crystal; symmetry; functional; remark; result
Sr3FeO6; P2_1/c, monoclinic; r²SCAN; the magnetic order is undecided; net magnetic moment 0.40 μB/atom
half-Heusler ScAuSn; F-43m, cubic; QSGW with the vertex; -; "band gap by QSGW with the vertex 0.21 eV; least direct gap by QSGW with the vertex 1.62 eV"